Si (space group Fd-3m), cleavage through a sheet of interstitial H in the (111) plane, 7.8 H per nm² or 1 per primitive cell of the plane, neutral cell, cut between atomic planes 2.36 Å apart, with H on the relaxed surface after cleaving; r2SCAN (remark: may be a surface state); depth of the highest filled level below the vacuum level (of the face with H) 4.55 eV
Si3Ge (space group P-4m2) in which Bi replaces 2.08% of the Si atoms (7.5×10²⁰ cm⁻³), ordered alloy, periodic array of neutral dopants, site beside 2 Si and 2 Ge, at the undoped r2SCAN lattice, site symmetry mm2; r2SCAN (remark: not checked against measurements; another form is close in energy, and other methods may prefer it; rough, as the carriers share unlike valleys); mean linear lattice strain if the cell were freed 0.361 %; lattice strain along c if the cell were freed 0.443 %; lattice strain perpendicular to c if the cell were freed 0.320 %; linear lattice strain per dopant density 4.79 Å³; calculated change in the band gap from the dopants' lattice strain alone 0.018 eV
amorphous Al2O3 with 7.2 OH per nm², surface O atom (bonded to 3 Al, and to In of the adsorbate; 1.8 Å below the adsorbate-free surface's top heavy atom) beside intact adsorbed InCl3, coverage 0.90 per nm²; PBEsol ΔSCF on r²SCAN+rVV10 geometries (remark: its lab check passed, but had no case like this; one small patch, and a learned potential made the glass; the surface is metastable, as it has a lower form; a bond of the surface opens); core-level O 1s binding energy (from the vacuum level of the adsorbate-free surface, calibrated to one measured line) 535.98 eV; core-level O 1s binding-energy shift (relative to the substrate's own line) -0.06 eV
gas-phase ion-pair formation e⁻ + SnH2(iPr) → SnH(iPr)⁺ + H⁻ + e⁻; B2GP-PLYP-D3(BJ)//ωB97X-D3(BJ) (remark: not checked against measurements); thermochemical threshold energy at 0 K 8.99 eV
amorphous mixed oxide of indium, gallium and zinc in the atomic proportions 1:1:2, Zn atom (bonded to 4 O; to 3 O without the defect; 2.80 Å from the defect) at interstitial H (charge -1; as a hydroxyl; nearest metals Zn at 2.4 Å, Zn at 2.5 Å, In at 2.7 Å, Zn at 2.8 Å and Zn at 3.3 Å); HSE06 on r²SCAN geometries (remark: such values missed their lab check; a learned potential made the glass; metals trap two of the electrons, and in HSE06 such forms are almost never as stable as charge +1; includes a lasting rearrangement of the glass); quadrupole coupling C_Q of ⁶⁷Zn 27.0 MHz
HfO2 (polar orthorhombic Pca2₁) doped with Y on 12.5% of the cation sublattice and charge-balanced by vacancies on 3.12% of O sites, (111) thin film under +2% biaxial strain, one quasirandom Hf28Y4O62 supercell; LDA (remark: not checked against measurements; the polar phase is strongly distorted); lattice constant a 5.211 Å; lattice constant b 5.060 Å; lattice constant c 5.087 Å
alpha-quartz SiO2, B replacing O; r²SCAN with HSE06 band edges (remark: the host's gap may be too narrow); transition level above valence band (0/-1) 5.33 eV; transition level below conduction band (0/-1) 2.46 eV; transition level above valence band (-1/-2) 6.34 eV; transition level below conduction band (-1/-2) 1.45 eV
γ-TiH (space group P42/mmc), r2SCAN structure; HSE06 + Boltzmann transport with a constant relaxation time (remark: the same calculation in r2SCAN missed its lab check on Hall coefficients for a constant mean free path; the lattice has imaginary phonons at 295 K in one or more functionals; a component's sign depends on the scattering that is assumed; so anisotropic that a polycrystal's value can lie far from the mean); ordinary weak-field Hall coefficient at 295 K (negative if electron-like) (field along a) 0.957 ×10⁻¹⁰ m³/C; ordinary weak-field Hall coefficient at 295 K (negative if electron-like) (field along c) 4.58 ×10⁻¹⁰ m³/C; ordinary weak-field Hall coefficient at 295 K (negative if electron-like) (averaged over directions) 2.16 ×10⁻¹⁰ m³/C
amorphous InGaZnO4 (cooled at 3 K/ps), Ga atom (bonded to 5 O; 3.85 Å from the defect) at an O vacancy holding one H (charge -1; as H on metal; the missing O was bonded to 3 In; nearest metals In at 1.6 Å, In at 2.1 Å, In at 2.2 Å, Ga at 2.9 Å and Ga at 3.5 Å); LAK on r²SCAN geometries (remark: such values missed their lab check; a learned potential made the glass; metals trap two of the electrons, and in HSE06 such forms are almost never as stable as charge +1); quadrupole coupling C_Q of ⁷¹Ga 5.5 MHz
pristine TiN(100), ordered monolayer of the phosphonic acid C4H11O3P (R-PO(OH)2 → RPO3H* + ½ H2, R = butyl), areal density 4.48 nm⁻², 2-molecule supercell; optB88-vdW on rev-vdW-DF2 geometries (remark: not checked against measurements); reaction energy per molecule (from the uncoated surface and the gas, negative if favourable) -3.64 eV
YCBr (space group C2/m), r2SCAN structure, axes b < a < c; r2SCAN (remark: without dispersion, so weakly bound layers or chains may lie too far apart); mean Fermi velocity 7.29 ×10⁵ m/s
wurtzite Al0.75Sc0.25N doped with 4.17% Lu on the cation sites, fully relaxed, single Al34Sc12Lu2N48 SQS, single domain; PBEsol (remark: not checked against measurements); piezoelectric constant e33 2.39 C/m²; piezoelectric constant e31 -0.74 C/m²; piezoelectric constant e15 -0.28 C/m²; piezoelectric constant e31,f of a clamped film -2.18 C/m²